Calculated properties

Na2Ca2(CO3)3 (space group Amm2)
functional: r²SCAN+rVV10
single-particle level of the hole polaron measured from the VBM: 2.42 eV
hole self-trapping energy: 0.929 eV

monoclinic HfAu9 (space group C2/m)
functional: r2SCAN
remark: 41% if the elements aren't told apart
relative area of the most exposed facet family in the Wulff construction: 25 %

cubic ScAu2In(1 1 0) slab (space group Fm-3m)
functional: r²SCAN+rVV10
work function: 4.28 eV

monoclinic Pr2IrSi2 (space group C2/m)
functional: r2SCAN
remark: 4f moments left out
net spin moment: 0.00 Bohr magnetons per atom